First-principles data

* MnPd4Pt in C2/m, +3% biaxial (001) strain at constant perpendicular cell length: mTASK net magnetic moment 0.0 μB/atom